formula	system	theory	remark	result
W(110) + (2×1)-O(3-fold hollow) at θ = 1/2	reaction Hf(NMe2)4 → C8H23HfN4* + H* (by C-H scission, on the surface's metal atoms; Hf(NMe2)4 = tetrakis(dimethylamido)hafnium) at a full inhibitor layer of (dimethylamino)trimethylsilane (bound by SiMe3(NMe2) → SiC3H9* + C2H6N*; 1.2 per nm²), simulation cell cross-section 1.70 nm²	optB88-vdW//r2SCAN+rVV10	not checked against measurements; a product has no bond to the surface, and might desorb	final-state energy with products adsorbed, relative to reactants at infinite separation -0.36 eV
SiOCH, modeled as methylated amorphous SiO$_2$ with 2.8 Si-CH$_3$ and 1.4 OH per nm²	reaction [C7H17NO2Si]H* + Ru(EtCp)2 → [C7H17NO2Si]Ru(EtCp)* + EtCpH (Ru(EtCp)2 = bis(ethylcyclopentadienyl)ruthenium) at a full inhibitor layer of (3-aminopropyl)triethoxysilane (bound by APTES + H* → SiC7H18NO2* + C2H6O; 0.7 per nm²), simulation cell cross-section 1.45 nm²	r2SCAN+rVV10	not checked against measurements; one patch of a glass that a learned potential made; the slab may have a lower form	final-state energy with products adsorbed, relative to reactants at infinite separation 1.23 eV
clean (110) surface of NiAl	reaction MoO2Cl2 → MoO2Cl2* (between the inhibitors) at a full inhibitor layer of butanethiol (bound by BuSH → C4H9S* + ½ H2; 6.5 per nm²), less one molecule per cell,, simulation cell cross-section 0.92 nm²	r2SCAN+rVV10	not checked against measurements; the reference layer relaxed to a lower form	final-state energy with products adsorbed, relative to reactants at infinite separation -2.64 eV
a-HfO$_2$ with 6.7 F/nm²	reaction MoO2Cl2 → MoO2Cl* + Cl* at a full inhibitor layer of butanethiol (bound by BuSH + F* → C4H9S* + HF; 4.2 per nm²), simulation cell cross-section 1.19 nm²	r2SCAN+rVV10	not checked against measurements; one patch of a glass that a learned potential made; other bonds change too; the slab has a lower form	final-state energy with products adsorbed, relative to reactants at infinite separation -0.30 eV
clean copper (111) surface	reaction Ru(tmm)(CO)3 → Ru(tmm)(CO)2* + CO* (Ru(tmm)(CO)3 = tricarbonyl(trimethylenemethane)ruthenium) at a full inhibitor layer of 1-hexene (bound by BuCHCH2 → C6H11* + ½ H2; 2.7 per nm²), simulation cell cross-section 1.48 nm²	r2SCAN+rVV10	not checked against measurements; the inhibitors move aside, over an unknown barrier	final-state energy with products adsorbed, relative to reactants at infinite separation -0.52 eV
hydroxylated rutile SnO$_2$(110), with 4.7 terminal OH and 4.7 bridging OH per nm²	reaction O-H* + MoCl5 → O-MoCl4* + HCl, simulation cell cross-section 1.29 nm²	r2SCAN+rVV10	not checked against measurements; other bonds change too; sensitive to the slab's thickness	final-state energy with products adsorbed, relative to reactants at infinite separation -1.30 eV; reaction energy to the fully separated products, referenced to the separated reactants -0.99 eV; energy cost of desorbing the volatile by-product 0.30 eV
amorphous Si$_3$N$_4$ with 4.3 NH$_2$ and 4.3 NH per 100 Å² of surface	reaction Ru(acac)2(CO)2 → Ru(acac)2(CO)* + CO (Ru(acac)2(CO)2 = bis(acetylacetonato)dicarbonylruthenium), simulation cell cross-section 2.33 nm²	optB88-vdW//r2SCAN+rVV10	not checked against measurements; its edge-sharing tetrahedra may be unusually reactive; one patch of a glass that a learned potential made; the slab has a lower form	final-state energy with products adsorbed, relative to reactants at infinite separation -0.44 eV; reaction energy to the fully separated products, referenced to the separated reactants -0.15 eV; energy cost of desorbing the volatile by-product 0.29 eV
clean ruthenium (0001) surface	reaction C3H4F3S* → C3H4F3* + S* at a full inhibitor layer of CF3C2H4SH (bound by CF3C2H4SH → C3H4SF3* + ½ H2; 5.7 per nm²), simulation cell cross-section 1.57 nm²	r2SCAN+rVV10	this method missed its lab check on layers' densities and losses; the products may lie far above their lowest places	ΔE$_{rxn}$ (adsorbed products) 0.42 eV